First-principles data

At the DFT (r2SCAN) level, Mg$_6$Ba (Pnma) shows a worst-axis ρ$_{0λ}$ of 41.3 ×10⁻¹⁶ Ω m².
According to DFT (r2SCAN), Y2CrTcSi2C (Cm) has a worst-axis ρ$_{0λ}$ of 67.4 ×10⁻¹⁶ Ω m².
At the DFT (r2SCAN) level, Pd$_2$LaGe$_2$ (P4/nmm) shows a worst-axis ρ$_{0λ}$ of 30.6 ×10⁻¹⁶ Ω m².
At the DFT (r2SCAN) level, Zn$_4$Ag$_8$Ba (I4/mmm) shows a worst-axis ρ$_{0λ}$ of 13.5 ×10⁻¹⁶ Ω m².